Simulation summary

As substituting for Se in Hg3Se2Cl2 (I213) (1 in 8) was studied in DFT-PBEsol, where its M_tot per cell equals 0.998 μB and its largest local spin magnetic moment μ_spin equals 0.226 μB.
GaSn2As (I-42d) was studied in SevenNet-l3i5 (machine-learned potential), where its Debye temperature from elastic wave velocities equals 123.7 K.
Within DFT (r2SCAN), Y2PtTe (#160) is found to have a lattice parameter a of 4.191 Å, a c lattice constant of 21.61 Å, a ρ of 7.585 g cm⁻³, an average nearest-neighbor distance of 2.932 Å and a minimum atomic pair distance r_min of 2.834 Å.
Within hybrid DFT (HSE06), the (001) surface plane of Ni4CuSe8 (#216) (film 4.9 angstroms in thickness) is found to have an electronic density of states near the Fermi level (within about 0.2 eV) of 0.312 states/eV per atom.
The (010) surface plane of Cs2NH5 (#8) (film 10.9 angstroms in thickness) was studied in DFT (LDA), where its electron affinity χ equals 0.92 eV.
Within r2SCAN+SOC, substitutional Au on the Mg site (4-fold site) in ordered Mg2.5Zn0.5Ga (#194) (1 out of 30) is found to have an electronic density of states near the Fermi level (within about 0.4 eV) of 0.260 states/eV per atom.
Zn6SiGe2O12 (P1) was studied in rigid-ion Morse (force field), where its aggregate shear-wave velocity VS equals 2.694 km s⁻¹ and its Debye temperature from elastic wave velocities equals 385.7 K.
Within DFT (r2SCAN), Au3Sn4 (#12) is found to have a bulk modulus B of 79 GPa.
A (0001) surface slab of Rh2Ni3 (~10 Å thick ({111} of the parent cubic lattice), outermost Ni replaced by Co) was studied in hybrid DFT (HSE06), where its workfunction equals 4.31 eV.
Within PET-OMat-S (machine-learned potential), CdAlSbS (#160) is found to have a ΔHf of -0.44 eV per atom.
Within DFT (r2SCAN), the (001) surface plane of Al2MoO6 (#136) (film 4.3 angstroms in thickness) is found to have an electron affinity χ of 4.08 eV.
Within MS2, substitutional Y on the Te site in α-TeO2 (#92) (1 out of 8) (remark: doubtful: it includes the strain energy of another functional's geometry) is found to have a substitution energy of -5.65 eV.
Within PET-OMat-S (machine-learned potential), the (10-10) surface of La2Sc (R32) (3.6 Å film) is found to have a surface formation energy of 0.90 J/m^2.
A neutral Ga-on-La antisite defect in La2Rh4GaSn3 (#115) (30-atom simulation cell) was studied in DFT (r2SCAN), where its mean radial displacement of the defect's first coordination shell (positive outward) equals -0.068 Å and its maximum atomic displacement in the host lattice equals 1.592 Å.
The (11-20) surface plane of HgZn3STe3 (#156) (film 10.6 angstroms in thickness) was studied in SevenNet-0 (machine-learned potential), where its surface formation energy equals 0.05 J/m^2.
Within TM, NbMo2Se6 (#8) is found to have an electronic density of states near the Fermi level (within about 0.4 eV) of 0.400 states/eV per atom.